compound & system & functional & remark & Zr 3d5/2 XPS binding energy referred to the vacuum level of the surface before adsorption and calibrated to a single measured peak [eV] \\
\hline
surface-hydroxylated m-ZrO2(-111) (4.5 OH_br/nm²) & surface Zr atom (bonded to 8 O; 1.9 Å below the adsorbate-free surface's top heavy atom) beside reacted B2H6 (rearranged), 0.75 nm⁻² coverage & HSE06 ΔSCF on r²SCAN+rVV10 geometries & its lab check passed, but had no case like this; its calibration, in a metal, may not carry over; other products may be lower; less sure for a transition metal in a compound & 186.35 \\